{"compound": "amorphous mixed oxide of indium, gallium and zinc in the atomic proportions 2:1:2", "system": "O atom (bonded to 1 In and 3 Zn; 3.31 Å from the defect) at an O vacancy (charge +2; the missing O was bonded to 3 In; nearest metals In at 2.2 Å, In at 2.9 Å, In at 3.0 Å, Zn at 3.1 Å and Ga at 3.6 Å)", "method": "LAK on r²SCAN geometries", "remark": "such values missed their lab check; a learned potential made the glass", "¹⁷O quadrupole coupling C_Q (eQV_zz/h) [MHz]": -4.03}
{"compound": "amorphous mixed oxide of indium, gallium and zinc in the atomic proportions 4:2:3", "system": "O atom (bonded to 3 In and 1 Zn at 1.88 to 2.45 Å), pristine, quenched model 4", "method": "r2SCAN", "remark": "such values missed their lab check; a learned potential made the glass; the sign means little, as η is near 1", "¹⁷O quadrupole coupling C_Q (eQV_zz/h) [MHz]": 3.35, "EFG asymmetry parameter η": 0.94}
{"compound": "amorphous InGaZnO4 of low density (4.75 g/cm³)", "system": "O atom (bonded to 1 In, 1 Ga and 2 Zn at 1.89 to 2.25 Å), defect-free, quenched sample 8", "method": "r²SCAN with semicore states", "remark": "such values missed their lab check; a learned potential made the glass", "¹⁷O quadrupole coupling C_Q (eQV_zz/h) [MHz]": 3.31}
{"compound": "amorphous mixed oxide of indium, gallium and zinc in the atomic proportions 1:1:2", "system": "O atom (bonded to 1 In, 1 Ga and 1 Zn; 3.02 Å from the defect) at interstitial H (charge -1; as H on metal; nearest metals Zn at 1.7 Å, Zn at 1.8 Å, Ga at 2.2 Å, Zn at 2.9 Å and Zn at 3.1 Å)", "method": "r2SCAN", "remark": "such values missed their lab check; a learned potential made the glass; usually not the lowest form at this charge; includes a lasting rearrangement of the glass", "¹⁷O quadrupole coupling C_Q (eQV_zz/h) [MHz]": 5.27, "EFG asymmetry parameter η": 0.21}
{"compound": "amorphous In-Ga-Zn oxide (In:Ga:Zn = 2:2:1)", "system": "O atom (bonded to 3 In and 1 Zn at 1.98 to 2.26 Å), defect-free, quenched sample 2", "method": "r2SCAN", "remark": "such values missed their lab check; a learned potential made the glass", "¹⁷O quadrupole coupling C_Q (eQV_zz/h) [MHz]": 2.87, "EFG asymmetry parameter η": 0.88}
{"compound": "amorphous In-Ga-Zn oxide (In:Ga:Zn = 2:1:1)", "system": "O atom (bonded to 2 In and 1 Zn; 3.77 Å from the defect) at interstitial H (charge +1; as a hydroxyl; nearest metals Zn at 2.3 Å, In at 2.6 Å, In at 2.7 Å, In at 2.9 Å and In at 2.9 Å)", "method": "r2SCAN", "remark": "such values missed their lab check; a learned potential made the glass", "¹⁷O quadrupole coupling C_Q (eQV_zz/h) [MHz]": 2.79, "EFG asymmetry parameter η": 0.28}
{"compound": "a-InZnO (In:Zn = 1:3)", "system": "O atom (bonded to 1 In and 3 Zn; 3.00 Å from the defect) at interstitial H (charge +1; as a hydroxyl; nearest metals Zn at 2.3 Å, Zn at 2.4 Å, Zn at 2.4 Å, Zn at 2.6 Å and Zn at 2.6 Å)", "method": "r2SCAN", "remark": "such values missed their lab check; a learned potential made the glass", "¹⁷O quadrupole coupling C_Q (eQV_zz/h) [MHz]": 1.32, "EFG asymmetry parameter η": 0.78}
{"compound": "a-InGaO (In:Ga = 1:2)", "system": "O atom (bonded to 3 Ga; 3.48 Å from the defect) at interstitial H (charge -1; as a hydroxyl; nearest metals In at 2.6 Å, In at 2.7 Å, Ga at 2.9 Å, Ga at 3.0 Å and Ga at 3.2 Å)", "method": "HSE06 on r²SCAN geometries", "remark": "such values missed their lab check; a learned potential made the glass; metals trap two of the electrons, and in HSE06 such forms are almost never as stable as charge +1; includes a lasting rearrangement of the glass", "¹⁷O quadrupole coupling C_Q (eQV_zz/h) [MHz]": 6.04}
{"compound": "a-GaZnO (Ga:Zn = 1:2)", "system": "O atom (bonded to 2 Ga and 2 Zn; to 1 Ga and 2 Zn without the defect; 3.59 Å from the defect) at an O vacancy (charge +2; the missing O was bonded to 4 Zn; nearest metals Zn at 2.1 Å, Zn at 2.4 Å, Zn at 2.5 Å, Zn at 2.9 Å and Ga at 3.0 Å)", "method": "r2SCAN", "remark": "such values missed their lab check; a learned potential made the glass; includes a lasting rearrangement of the glass", "¹⁷O quadrupole coupling C_Q (eQV_zz/h) [MHz]": 2.84, "EFG asymmetry parameter η": 0.78}
{"compound": "amorphous mixed oxide of indium, gallium and zinc in the atomic proportions 10:1:1", "system": "O atom (bonded to 3 In and 1 Zn at 1.99 to 2.28 Å) (the lower in coupling of 2 such), pristine, quenched model 2", "method": "r²SCAN with semicore states", "remark": "such values missed their lab check; a learned potential made the glass", "¹⁷O quadrupole coupling C_Q (eQV_zz/h) [MHz]": -1.30}
{"compound": "amorphous mixed oxide of indium, gallium and zinc in the atomic proportions 3:1:2", "system": "O atom (bonded to 1 In and 3 Zn at 2.00 to 2.10 Å), pristine, quenched model 3", "method": "r²SCAN with semicore states", "remark": "such values missed their lab check; a learned potential made the glass", "¹⁷O quadrupole coupling C_Q (eQV_zz/h) [MHz]": -2.53}
{"compound": "amorphous In-Ga-Zn oxide (In:Ga:Zn = 1:1:4)", "system": "O atom (bonded to 1 Ga and 3 Zn; 3.28 Å from the defect) at an O vacancy (charge +2; the missing O was bonded to 2 In, 1 Ga and 1 Zn; nearest metals In at 1.9 Å, Zn at 2.0 Å, Ga at 2.4 Å, In at 2.6 Å and Zn at 3.2 Å)", "method": "HSE06 on r²SCAN geometries", "remark": "such values missed their lab check; a learned potential made the glass; the sign means little, as η is near 1", "¹⁷O quadrupole coupling C_Q (eQV_zz/h) [MHz]": 3.52}
{"compound": "amorphous In₂O₃", "system": "O atom (bonded to 3 In; 3.61 Å from the defect) at interstitial H (charge -1; as a hydroxyl; nearest metals In at 2.7 Å, In at 2.8 Å, In at 2.9 Å, In at 3.0 Å and In at 3.1 Å)", "method": "HSE06 on r²SCAN geometries", "remark": "such values missed their lab check; a learned potential made the glass; it may ionize in a larger cell; metals trap two of the electrons, and in HSE06 such forms are almost never as stable as charge +1", "¹⁷O quadrupole coupling C_Q (eQV_zz/h) [MHz]": 5.32}
{"compound": "amorphous Ga2O3", "system": "O atom (bonded to 3 Ga; 2.88 Å from the defect) at interstitial H (charge -1; as a hydroxyl; nearest metals Ga at 2.4 Å, Ga at 2.4 Å, Ga at 2.5 Å, Ga at 2.8 Å and Ga at 3.2 Å)", "method": "LAK on r²SCAN geometries", "remark": "such values missed their lab check; a learned potential made the glass; metals trap two of the electrons, and in HSE06 such forms are almost never as stable as charge +1; includes a lasting rearrangement of the glass", "¹⁷O quadrupole coupling C_Q (eQV_zz/h) [MHz]": 6.21}
{"compound": "amorphous mixed oxide of indium, gallium and zinc in the atomic proportions 1:3:6", "system": "O atom (bonded to 4 Zn; 2.81 Å from the defect) at an O vacancy holding one H (charge -1; as H on metal; the missing O was bonded to 2 Ga and 2 Zn; nearest metals Ga at 1.8 Å, Ga at 2.2 Å, Zn at 2.4 Å, Zn at 2.6 Å and Zn at 2.9 Å)", "method": "HSE06 on r²SCAN geometries", "remark": "such values missed their lab check; a learned potential made the glass; metals trap two of the electrons, and in HSE06 such forms are almost never as stable as charge +1", "¹⁷O quadrupole coupling C_Q (eQV_zz/h) [MHz]": 2.93}
{"compound": "amorphous In-Ga-Zn oxide (In:Ga:Zn = 5:1:3)", "system": "O atom (bonded to 3 In; 3.87 Å from the defect) at an O vacancy holding two H (charge 0; as two H on metals; the missing O was bonded to 3 In and 1 Zn; nearest metals In at 2.0 Å, In at 2.5 Å, Zn at 2.5 Å, In at 2.7 Å and In at 2.8 Å)", "method": "HSE06 on r²SCAN geometries", "remark": "such values missed their lab check; a learned potential made the glass; includes a lasting rearrangement of the glass", "¹⁷O quadrupole coupling C_Q (eQV_zz/h) [MHz]": 4.15}
{"compound": "amorphous mixed oxide of indium, gallium and zinc in the atomic proportions 3:2:1", "system": "O atom (bonded to 2 In, 1 Ga and 1 Zn at 1.95 to 2.19 Å), pristine, quenched model 2", "method": "r2SCAN", "remark": "such values missed their lab check; a learned potential made the glass", "¹⁷O quadrupole coupling C_Q (eQV_zz/h) [MHz]": 1.81, "EFG asymmetry parameter η": 0.63}
{"compound": "amorphous In-Ga oxide (In:Ga = 3:1)", "system": "O atom (bonded to 4 In; 3.02 Å from the defect) at an O vacancy (charge 0; the missing O was bonded to 3 In; nearest metals In at 1.7 Å, In at 2.0 Å, In at 2.1 Å, In at 3.7 Å and In at 3.7 Å)", "method": "HSE06 on r²SCAN geometries", "remark": "such values missed their lab check; a learned potential made the glass; the structure isn't a minimum in HSE06; it may ionize in a larger cell; the sign means little, as η is near 1", "¹⁷O quadrupole coupling C_Q (eQV_zz/h) [MHz]": 2.10}
{"compound": "amorphous In-Zn oxide (In:Zn = 1:1)", "system": "O atom (bonded to 2 In and 2 Zn at 1.87 to 2.18 Å), defect-free, quenched sample 3", "method": "r2SCAN", "remark": "such values missed their lab check; a learned potential made the glass", "¹⁷O quadrupole coupling C_Q (eQV_zz/h) [MHz]": 1.83, "EFG asymmetry parameter η": 0.19}
{"compound": "a-InZnO (In:Zn = 5:1)", "system": "O atom (bonded to 3 In and 1 Zn; 3.82 Å from the defect) at interstitial H (charge -1; as a hydroxyl; nearest metals Zn at 2.1 Å, In at 2.5 Å, In at 2.5 Å, In at 2.6 Å and In at 3.2 Å)", "method": "LAK on r²SCAN geometries", "remark": "such values missed their lab check; a learned potential made the glass; it may ionize in a larger cell; metals trap two of the electrons, and in HSE06 such forms are almost never as stable as charge +1", "¹⁷O quadrupole coupling C_Q (eQV_zz/h) [MHz]": 3.41}
{"compound": "amorphous mixed oxide of indium, gallium and zinc in the atomic proportions 1:2:1", "system": "O atom (bonded to 3 Ga; 3.41 Å from the defect) at interstitial H (charge +1; as a hydroxyl; nearest metals Zn at 2.4 Å, In at 2.6 Å, In at 2.6 Å, Ga at 2.9 Å and Ga at 3.0 Å)", "method": "HSE06 on r²SCAN geometries", "remark": "such values missed their lab check; a learned potential made the glass", "¹⁷O quadrupole coupling C_Q (eQV_zz/h) [MHz]": 5.69}
{"compound": "amorphous mixed oxide of indium, gallium and zinc in the atomic proportions 4:1:1", "system": "O atom (bonded to 2 In and 1 Ga; to 2 In and 2 Ga without the defect; 2.37 Å from the defect) at interstitial H (charge +1; as a hydroxyl; nearest metals Ga at 2.4 Å, In at 2.7 Å, In at 2.7 Å, Ga at 2.9 Å and Ga at 3.1 Å)", "method": "r2SCAN", "remark": "such values missed their lab check; a learned potential made the glass", "¹⁷O quadrupole coupling C_Q (eQV_zz/h) [MHz]": 3.03, "EFG asymmetry parameter η": 0.70}
{"compound": "amorphous mixed oxide of indium, gallium and zinc in the atomic proportions 5:1:6", "system": "O atom (bonded to 1 In, 1 Ga and 1 Zn; 3.93 Å from the defect) at an O vacancy (charge +2; the missing O was bonded to 4 In; nearest metals In at 1.7 Å, In at 2.1 Å, In at 2.3 Å, In at 2.5 Å and Zn at 3.2 Å)", "method": "r2SCAN", "remark": "such values missed their lab check; a learned potential made the glass; includes a lasting rearrangement of the glass", "¹⁷O quadrupole coupling C_Q (eQV_zz/h) [MHz]": 4.21, "EFG asymmetry parameter η": 0.78}